Simulation summary

- CuFe3(PO4)4 (Pm): r2SCAN+U Cu 3d electron count per atom (filled states) 9.0, VBM-referenced center of mass of the occupied Cu 3d partial DOS -4.22 eV, Fe 3d electron count per atom (filled states) 5.6, VBM-referenced center of mass of the occupied Fe 3d partial DOS -5.69 eV, P 3p electron count per atom (filled states) 1.0, VBM-referenced center of mass of the occupied P 3p partial DOS -5.04 eV
- Fe4RuIr3 (I4/mmm): r²SCAN Fe 3d electron count per atom (filled states) 6.4, occupied Fe 3d band center relative to the Fermi level -3.55 eV, Ru 4d electron count per atom (filled states) 7.5, occupied Ru 4d band center relative to the Fermi level -2.51 eV, Ir 5d electron count per atom (filled states) 8.1, occupied Ir 5d band center relative to the Fermi level -3.26 eV
- CdNp4O12 (C2/m): r2SCAN+U O 2p electron count per atom (filled states) 4.5, VBM-referenced center of mass of the occupied O 2p partial DOS -2.82 eV
- EuOsRhSi2 (I-4m2): r²SCAN Rh 4d electron count per atom (filled states) 8.4, occupied Rh 4d band center relative to the Fermi level -3.16 eV, Si 3p electron count per atom (filled states) 2.7, occupied Si 3p band center relative to the Fermi level -3.72 eV
- CsBaCuBr4 (P21/m): r2SCAN+rVV10 Br 4p electron count per atom (filled states) 5.7, VBM-referenced center of mass of the occupied Br 4p partial DOS -3.06 eV
- Ag3P2O7 (Imma): r²SCAN Ag 4d electron count per atom (filled states) 9.7, VBM-referenced center of mass of the occupied Ag 4d partial DOS -2.36 eV, P 3p electron count per atom (filled states) 1.1, VBM-referenced center of mass of the occupied P 3p partial DOS -6.52 eV, O 2p electron count per atom (filled states) 5.0, VBM-referenced center of mass of the occupied O 2p partial DOS -4.35 eV
- DyPdGe (Pmmn): r²SCAN Dy 5d electron count per atom (filled states) 2.1, occupied Dy 5d band center relative to the Fermi level -2.77 eV, Pd 4d electron count per atom (filled states) 9.2, occupied Pd 4d band center relative to the Fermi level -3.59 eV, Ge 4s electron count per atom (filled states) 1.3, occupied Ge 4s band center relative to the Fermi level -8.97 eV
- ZnNiTiO4 (P4122): r2SCAN+U O 2p electron count per atom (filled states) 5.1, VBM-referenced center of mass of the occupied O 2p partial DOS -3.02 eV
- Hf4Ni2Al5 (P2/m): r²SCAN Hf 5d electron count per atom (filled states) 3.2, occupied Hf 5d band center relative to the Fermi level -2.47 eV, Ni 3d electron count per atom (filled states) 8.8, occupied Ni 3d band center relative to the Fermi level -2.69 eV, Al 3p electron count per atom (filled states) 2.3, occupied Al 3p band center relative to the Fermi level -3.03 eV
- η-Mo3Co3N: r²SCAN Mo 4d electron count per atom (filled states) 5.1, occupied Mo 4d band center relative to the Fermi level -2.89 eV, Co 3d electron count per atom (filled states) 7.7, occupied Co 3d band center relative to the Fermi level -2.88 eV, N 2p electron count per atom (filled states) 4.0, occupied N 2p band center relative to the Fermi level -6.60 eV
- LaIrPtGa2 (P4/nmm): r²SCAN La 5d electron count per atom (filled states) 2.0, occupied La 5d band center relative to the Fermi level -2.95 eV, La 4f electron count per atom (filled states) 0.2, occupied La 4f band center relative to the Fermi level -2.07 eV, Ir 5d electron count per atom (filled states) 8.0, occupied Ir 5d band center relative to the Fermi level -2.75 eV
- Ca2ScOsO6 (P21/c): r²SCAN Sc 3d electron count per atom (filled states) 1.3, VBM-referenced center of mass of the occupied Sc 3d partial DOS -4.12 eV, Os 5d electron count per atom (filled states) 5.3, VBM-referenced center of mass of the occupied Os 5d partial DOS -4.60 eV, O 2p electron count per atom (filled states) 5.1, VBM-referenced center of mass of the occupied O 2p partial DOS -3.67 eV
- Ti2CuZn3 (Fmmm): r²SCAN Ti 3d electron count per atom (filled states) 3.2, occupied Ti 3d band center relative to the Fermi level -1.59 eV, Cu 3d electron count per atom (filled states) 9.7, occupied Cu 3d band center relative to the Fermi level -3.31 eV, Zn 3d electron count per atom (filled states) 9.9, occupied Zn 3d band center relative to the Fermi level -7.42 eV
- GaZrBr5 (C2/c): r2SCAN+rVV10 Ga 4s electron count per atom (filled states) 1.9, VBM-referenced center of mass of the occupied Ga 4s partial DOS -2.90 eV, Ga 4p electron count per atom (filled states) 0.9, Zr 4d electron count per atom (filled states) 2.5, Br 4p electron count per atom (filled states) 5.3, VBM-referenced center of mass of the occupied Br 4p partial DOS -2.26 eV
- K2ZnI2Br2 (Ama2): r2SCAN+rVV10 Br 4p electron count per atom (filled states) 5.7, VBM-referenced center of mass of the occupied Br 4p partial DOS -1.46 eV
- CaPd6Sn6 (Immm): r²SCAN Pd 4d electron count per atom (filled states) 9.4, occupied Pd 4d band center relative to the Fermi level -3.31 eV, Sn 5s electron count per atom (filled states) 1.5, occupied Sn 5s band center relative to the Fermi level -7.58 eV, Sn 5p electron count per atom (filled states) 2.7, occupied Sn 5p band center relative to the Fermi level -3.37 eV